Computed values

Calculations on Ni5Ga3Ge2 in Cmcm with r2SCAN meta-GGA yield an energy of formation of -0.34 eV per atom.
Calculations on SnEu2CaS4 in Cmmm with r2SCAN meta-GGA yield a net moment of 0.00 μB per atom.
With r2SCAN meta-GGA, we obtain for GaPdLiF6 in P-31c a volume of 11.3 Å³ per atom.
Calculations on PaYO4 in P4/mmm with DD-r2SCANH with spin-orbit coupling yield a calculated band gap of 4.62 eV.
Calculations on VMn4O5 in P21/m with r2SCAN+U yield a volume of 10.8 Å³ per atom.
Calculations on KAl2(BO3)2F in R32 with HSE06 hybrid DFT yield a calculated band gap of 6.38 eV.
With r2SCAN+rVV10, we obtain for Ca2BeMoN4 in I-4 a net moment of 0.00 μB per atom.
With DFT (PBE), we obtain for V2Tb3B10 in P6/mmm a shear modulus of 191.6 GPa and a Young's modulus of 436 GPa.
With r2SCAN meta-GGA, we obtain for InKI4 in I-42m a net moment of 0.00 μB per atom.
Calculations on LuBiB2O6 in P21 with r2SCAN meta-GGA yield an energy of formation of -2.63 eV per atom.
Calculations on Li2CaTiO4 in Pmn21 with r2SCAN+U yield a density of 2.91 g/cm³ and an energy above competing phases of 38 meV/atom.
Calculations on BeCr2B2 in Immm with r2SCAN meta-GGA yield a shear modulus of 206 GPa and a Young's modulus of 478 GPa.
With optB86b-vdW, we obtain for monoamminelithium chloride in P21 an energy of formation of -0.92 eV per atom. In the lab, Li(NH3)Cl (phase not stated) shows a formation enthalpy of -121.1 kcal/mol, or -0.8752 eV/atom (single crystal).
Calculations on FeSr2H6 in Fm-3m (start: r²SCAN) with G0W0 from r2SCAN yield an excess of the least direct gap over the band gap by G0W0 from r2SCAN of 0.04 eV.
With DFT (PBEsol), we obtain for potassium tetrafluoromanganate(III) in P-1 a net moment of 0.00 μB per atom.
Calculations on MgMn2Ni4Al in P4/mmm with r2SCAN meta-GGA (remark: the magnetic order is undecided) yield a net moment of 0.00 μB per atom.